- tetragonal Sr<sub>2</sub>NiNbO<sub>6</sub> (strontium nickel niobium oxide) (I4/m): r2SCAN+U wavelength (dip in reflectance) 530 nm, reflectance (dip in reflectance) 11 %
- hexagonal Ca<sub>2</sub>Pt intermetallic (P-62m): r2SCAN wavelength (dip in reflectance) 390 nm, reflectance (dip in reflectance) 29 %
- Ca3PdSi3 (C2/m): r2SCAN wavelength (dip in reflectance) 680 nm, reflectance (dip in reflectance) 36 %
- trigonal BaGaSn intermetallic (P3m1): r2SCAN wavelength (dip in reflectance) 530 nm, reflectance (dip in reflectance) 35 %
- tetragonal Y<sub>2</sub>Ag<sub>3</sub>ZnAl<sub>4</sub> intermetallic (P-4m2): r2SCAN wavelength (dip in reflectance) 610 nm, reflectance (dip in reflectance) 42 %
- inverse Heusler Fe<sub>2</sub>MnGa: r2SCAN wavelength (dip in reflectance) 630 nm, reflectance (dip in reflectance) 48 %
- tetragonal Ti<sub>2</sub>V<sub>2</sub>Al intermetallic (I4/mmm): r2SCAN wavelength (dip in reflectance) 430 nm, reflectance (dip in reflectance) 50 %
- tetragonal Ca<sub>2</sub>LaSbN (P4/mmm): r2SCAN wavelength (dip in reflectance) 710 nm, reflectance (dip in reflectance) 12 %
- hexagonal YZrRu intermetallic (P-62m): r2SCAN wavelength (dip in reflectance) 690 nm, reflectance (dip in reflectance) 51 %
- cubic Laves phase HfZn<sub>2</sub>: r2SCAN wavelength (dip in reflectance) 400 nm, reflectance (dip in reflectance) 37 %
- rhombohedral LaYSe<sub>2</sub> (lanthanum yttrium selenide) (R-3m): r2SCAN+rVV10 wavelength (dip in reflectance) 400 nm, reflectance (dip in reflectance) 7 %
- rhombohedral ScHf<sub>3</sub>Zr<sub>3</sub>N<sub>8</sub> (scandium hafnium zirconium nitride) (R-3m): r2SCAN wavelength (dip in reflectance) 510 nm, reflectance (dip in reflectance) 9 %
- cubic TiFePdGa intermetallic (F-43m): r2SCAN wavelength (dip in reflectance) 670 nm, reflectance (dip in reflectance) 48 %
- monoclinic CaLaY<sub>2</sub>Bi<sub>4</sub> intermetallic (P2/m): r2SCAN+rVV10 wavelength (dip in reflectance) 480 nm, reflectance (dip in reflectance) 31 %
- La3O4Te (P4/mmm): r2SCAN wavelength (dip in reflectance) 570 nm, reflectance (dip in reflectance) 5 %
- hexagonal Ti<sub>4</sub>RhC<sub>2</sub>Se (P-6m2): r2SCAN wavelength (dip in reflectance) 460 nm, reflectance (dip in reflectance) 44 %
- rhombohedral Pt<sub>2</sub>Cu<sub>2</sub>Ge (platinum copper germanide) (R-3m): r2SCAN wavelength (dip in reflectance) 420 nm, reflectance (dip in reflectance) 36 %
- cubic AgCo<sub>2</sub>Se<sub>4</sub> (silver cobalt selenide) (Fd-3m): r2SCAN wavelength (dip in reflectance) 390 nm, reflectance (dip in reflectance) 36 %
- Ti2FeAl (P4/mmm): r2SCAN wavelength (dip in reflectance) 700 nm, reflectance (dip in reflectance) 51 %
- tetragonal Sr<sub>2</sub>AuZn<sub>4</sub>Si<sub>3</sub> (strontium gold zinc silicide) (P-4m2): r2SCAN wavelength (dip in reflectance) 730 nm, reflectance (dip in reflectance) 41 %
- tetragonal SrMg<sub>2</sub>In intermetallic (P4/nmm): r2SCAN wavelength (dip in reflectance) 650 nm, reflectance (dip in reflectance) 64 %
- orthorhombic Ba<sub>2</sub>Al<sub>3</sub>Si (barium aluminum silicide) (Pmm2): r2SCAN wavelength (dip in reflectance) 570 nm, reflectance (dip in reflectance) 38 %
- rhombohedral SrIrPd<sub>2</sub>Al<sub>4</sub> intermetallic (R-3m): r2SCAN wavelength (dip in reflectance) 420 nm, reflectance (dip in reflectance) 32 %
- Ti2MnFeIr2Al2 (P-4m2): r2SCAN wavelength (dip in reflectance) 490 nm, reflectance (dip in reflectance) 44 %
- RbScAu2Sb2 (P-3m1): r2SCAN+rVV10 wavelength (dip in reflectance) 410 nm, reflectance (dip in reflectance) 31 %
- hexagonal YNi<sub>2</sub>Al intermetallic (P6<sub>3</sub>/mmc): r2SCAN wavelength (dip in reflectance) 390 nm, reflectance (dip in reflectance) 41 %
- hexagonal Ca<sub>3</sub>PdIn<sub>3</sub>Si<sub>2</sub> (calcium palladium indium silicide) (P-62m): r2SCAN wavelength (dip in reflectance) 700 nm, reflectance (dip in reflectance) 50 %
- rhombohedral Zr<sub>4</sub>C<sub>2</sub>S (R-3m): r2SCAN wavelength (dip in reflectance) 480 nm, reflectance (dip in reflectance) 36 %
- hexagonal Hf<sub>5</sub>ZnBi<sub>3</sub> intermetallic (P6<sub>3</sub>/mcm): r2SCAN wavelength (dip in reflectance) 440 nm, reflectance (dip in reflectance) 43 %
- BaMg2Ir (Cmcm): r2SCAN wavelength (dip in reflectance) 480 nm, reflectance (dip in reflectance) 49 %
- orthorhombic Ta<sub>6</sub>Ru<sub>5</sub>Pd intermetallic (Immm): r2SCAN wavelength (dip in reflectance) 740 nm, reflectance (dip in reflectance) 52 %
- rhombohedral Sc<sub>2</sub>NTe (R-3m): r2SCAN wavelength (dip in reflectance) 730 nm, reflectance (dip in reflectance) 29 %